| formula | case | method | remark | result |
|---|---|---|---|---|
| a-HfO2 slab with 6.7 surface OH per nm² | reaction O-H* + LaCp3 → O-La(C5H5)2* + CpH (LaCp3 = tris(cyclopentadienyl)lanthanum) at a full inhibitor layer of butanethiol (bound by BuSH + OH* → C4H9S* + H2O; 3.3 per nm²), surface cell area 1.19 nm², p = 10 Pa | transition-state theory on optB88-vdW//r²SCAN+rVV10 | not checked against measurements; one patch of a glass that a learned potential made; the inhibitors move aside, over an unknown barrier; with estimated vibrations | log10 of the net rate per site in s⁻¹, ignoring competing reactions (150 °C) -7.2; log10 of the net rate per site in s⁻¹, ignoring competing reactions (250 °C) -5.2; log10 of the net rate per site in s⁻¹, ignoring competing reactions (350 °C) -4.7 |
| β-Si3N4(0001) with 6.0 Si-H and 6.0 NH per nm² | reaction Ru(tmm)(CO)3 → Ru(tmm)(CO)2* + CO (Ru(tmm)(CO)3 = tricarbonyl(trimethylenemethane)ruthenium), 1.50 nm² cell, gas at 10 Pa | transition-state theory on r²SCAN+rVV10 | this method missed its lab check on sticking probabilities; from a constrained structure, not a true saddle; with estimated vibrations | log10 of the net rate per site in s⁻¹, ignoring competing reactions (150 °C) -16.1; log10 of the net rate per site in s⁻¹, ignoring competing reactions (250 °C) -13.3; log10 of the net rate per site in s⁻¹, ignoring competing reactions (350 °C) -11.5; log10 of the net rate per site in s⁻¹, ignoring competing reactions (450 °C) -10.1 |
| clean (100)-oriented TiC surface | reaction Hf(NEtMe)4 → Hf(NEtMe)3* + NEtMe* (Hf(NEtMe)4 = tetrakis(ethylmethylamido)hafnium), surface cell area 1.21 nm², p = 10 Pa | transition-state theory on r²SCAN+rVV10 | this method missed its lab check on sticking probabilities; a higher saddle may lie on the way; crowded by its periodic images; the product can fall back, so it assumes a further step that takes 1 s | log10 of the net rate per site in s⁻¹, ignoring competing reactions (150 °C) -1.4; log10 of the net rate per site in s⁻¹, ignoring competing reactions (250 °C) -0.6; log10 of the net rate per site in s⁻¹, ignoring competing reactions (350 °C) -1.9; log10 of the net rate per site in s⁻¹, ignoring competing reactions (450 °C) -4.1 |
| clean (110) facet of W | reaction [C4H9S]* + HfCpCl3 → Cl* + [C4H9S]Hf(C5H5)Cl2 (HfCpCl3 = trichloro(cyclopentadienyl)hafnium) at a full inhibitor layer of butanethiol (bound by BuSH → C4H9S* + ½ H2; 6.1 per nm²), less one molecule per cell,, surface cell area 1.48 nm², p = 10 Pa | transition-state theory on optB88-vdW//r²SCAN+rVV10 | not checked against measurements; from a constrained structure, not a true saddle; the reference layer relaxed to a lower form; the separated products may be too high; with estimated vibrations | log10 of the net rate per site in s⁻¹, ignoring competing reactions (150 °C) -18.1; log10 of the net rate per site in s⁻¹, ignoring competing reactions (250 °C) -15.0; log10 of the net rate per site in s⁻¹, ignoring competing reactions (350 °C) -12.8 |
| clean (100) facet of Cu | reaction MoCl5 → MoCl4* + Cl* at a full inhibitor layer of butanethiol (bound by BuSH → C4H9S* + ½ H2; 5.9 per nm²), surface cell area 1.01 nm², p = 10 Pa | transition-state theory on rev-vdW-DF2//r²SCAN+rVV10 | not checked against measurements; a product has no bond to the surface, and might desorb; an unconfirmed saddle; each molecule is taken to wait as the bound ion; the adsorbed precursor is ionized, so this holds only at about one per cell; the product can fall back, so it assumes a further step that takes 1 s; with estimated vibrations | log10 of the net rate per site in s⁻¹, ignoring competing reactions (250 °C) -12.1; log10 of the net rate per site in s⁻¹, ignoring competing reactions (400 °C) -11.1; log10 of the net rate per site in s⁻¹, ignoring competing reactions (550 °C) -11.4 |
| 2×1 reconstruction of the Si0.5Ge0.5 (100) surface terminated with one hydrogen per dimerized atom | reaction MoOCl4 → MoOCl3* + Cl* (opening one of the surface's Si-Ge bonds), surface cell area 1.22 nm², p = 10 Pa | transition-state theory on r²SCAN+rVV10 | this method missed its lab check on sticking probabilities; a lower path may exist; a spin crossing wasn't calculated; a structure isn't fully relaxed; an electron probably moves on adsorption; its electronic state is in doubt; one random arrangement of the alloy; other bonds change too; the product can fall back, so it assumes a further step that takes 1 s; with estimated vibrations | log10 of the net rate per site in s⁻¹, ignoring competing reactions (150 °C) -5.5; log10 of the net rate per site in s⁻¹, ignoring competing reactions (250 °C) -7.1; log10 of the net rate per site in s⁻¹, ignoring competing reactions (350 °C) -8.2; log10 of the net rate per site in s⁻¹, ignoring competing reactions (450 °C) -8.9 |
| OH-terminated a-MoO3 (4.1 OH/nm²) as a model for molybdenum native oxide | reaction MoCl5 → MoCl4* + Cl* at a full inhibitor layer of (dimethylamino)trimethylsilane (bound by SiMe3(NMe2) + H* → SiC3H9* + C2H7N; 2.7 per nm²), surface cell area 1.46 nm², p = 10 Pa | transition-state theory on r²SCAN+rVV10 | not checked against measurements; a product has no bond to the surface, and might desorb; an electron may have moved between the precursor and the surface; from a constrained structure, not a true saddle; its electronic state is in doubt; may be too low, as electrons probably enter the slab's coarsely sampled conduction band; one patch of a glass that a learned potential made; the product can fall back, so it assumes a further step that takes 1 s; with estimated vibrations | log10 of the net rate per site in s⁻¹, ignoring competing reactions (250 °C) -6.0; log10 of the net rate per site in s⁻¹, ignoring competing reactions (400 °C) -7.6; log10 of the net rate per site in s⁻¹, ignoring competing reactions (550 °C) -8.7 |
| a-SiO2 slab with 4.1 surface OH per nm² | reaction [C4H12NSi]* + CoCp(CO)2 → [C4H12NSi]Co(C5H5)(CO)* + CO (CoCp(CO)2 = dicarbonyl(cyclopentadienyl)cobalt) at a full inhibitor layer of bis(dimethylamino)dimethylsilane (bound by SiMe2(NMe2)2 + H* → SiC4H12N* + C2H7N; 2.1 per nm²), less one molecule per cell,, surface cell area 1.45 nm², p = 10 Pa | transition-state theory on HSE06-D3(BJ)//r²SCAN+rVV10 | not checked against measurements; its electronic state is in doubt; one patch of a glass that a learned potential made; the reference layer relaxed to a lower form; the slab has a lower form; with estimated vibrations | log10 of the net rate per site in s⁻¹, ignoring competing reactions (150 °C) -14.2; log10 of the net rate per site in s⁻¹, ignoring competing reactions (250 °C) -11.5; log10 of the net rate per site in s⁻¹, ignoring competing reactions (350 °C) -9.7 |
| clean (111) facet of Pt | reaction [C4H7O]* + MoCl5 → Cl* + [C4H7O]MoCl4* at a full inhibitor layer of butanal (bound by butanal → C4H7O* + ½ H2; 5.4 per nm²), surface cell area 1.67 nm², p = 10 Pa | transition-state theory on r²SCAN+rVV10 | not checked against measurements; an unconfirmed saddle; the adsorbed precursor is ionized, so this holds only at about one per cell; the product can fall back, so it assumes a further step that takes 1 s; the reference layer relaxed to a lower form; with estimated vibrations | log10 of the net rate per site in s⁻¹, ignoring competing reactions (250 °C) -16.8; log10 of the net rate per site in s⁻¹, ignoring competing reactions (400 °C) -16.1; log10 of the net rate per site in s⁻¹, ignoring competing reactions (550 °C) -15.7 |
| clean (110)-oriented NiAl surface | reaction Ru(EtCp)2 → C14H17Ru* + H* (by C-H scission; Ru(EtCp)2 = bis(ethylcyclopentadienyl)ruthenium), surface cell area 0.92 nm², p = 10 Pa | transition-state theory on r²SCAN+rVV10 | this method missed its lab check on sticking probabilities; assumes that the H is carried off; crowded by its periodic images | log10 of the net rate per site in s⁻¹, ignoring competing reactions (150 °C) 2.6; log10 of the net rate per site in s⁻¹, ignoring competing reactions (250 °C) 2.0; log10 of the net rate per site in s⁻¹, ignoring competing reactions (350 °C) 1.6; log10 of the net rate per site in s⁻¹, ignoring competing reactions (450 °C) 1.4 |
| native-oxide model for ruthenium consisting of a disordered RuO2 layer on Ru(0001) with 3.8 OH per square nanometre | reaction C2H3O2* → CH3* + CO2 at a full inhibitor layer of acetic acid (bound by AcOH + OH* → C2H3O2* + H2O; 3.8 per nm²), 1.57 nm² periodic slab model | transition-state theory on r²SCAN+rVV10 | this method missed its lab check on layers' densities and losses; a higher saddle may lie on the way; a structure isn't fully relaxed; faster ways of decomposing weren't searched; its electronic state is in doubt; one patch of a glass that a learned potential made; the loss may only thin the layer | log10 of the net rate per site in s⁻¹, ignoring competing reactions (150 °C) -12.8; log10 of the net rate per site in s⁻¹, ignoring competing reactions (250 °C) -7.7; log10 of the net rate per site in s⁻¹, ignoring competing reactions (350 °C) -4.3; log10 of the net rate per site in s⁻¹, ignoring competing reactions (450 °C) -1.8 |
| clean (0001) facet of Ru | reaction RuO4 → RuO3* + O* at a full inhibitor layer of octylphosphonic acid (bound by OctPO3H2 → PC8H18O3* + ½ H2; 5.7 per nm²), surface cell area 1.57 nm², p = 10 Pa | transition-state theory on optB88-vdW//r²SCAN+rVV10 | not checked against measurements; from a constrained structure, not a true saddle; its electronic state is in doubt; the final products' energy is unknown; the top may be a constrained point on the way into the layer; with estimated vibrations | log10 of the net rate per site in s⁻¹, ignoring competing reactions (150 °C) -25.9; log10 of the net rate per site in s⁻¹, ignoring competing reactions (250 °C) -20.8; log10 of the net rate per site in s⁻¹, ignoring competing reactions (350 °C) -17.3 |